Computed values

- tetragonal P42/nmc phase of Hf0.5Zr0.5O2 with Al (6.25% of cation sites) and Ti (3.12% of cation sites), charge-balanced by vacancies on 1.56% of the O sublattice, zero external stress, random alloy modelled by one Zr15Hf14Al2TiO63 SQS: r2SCAN+rVV10 (remark: the tetragonal cell is distorted, and is tetragonal only on average) mean Born effective charge of Al 3.12 e, mean Born effective charge of Hf 5.22 e, mean Born effective charge of Zr 5.31 e, mean Born effective charge of Ti 5.27 e, mean Born effective charge of O -2.61 e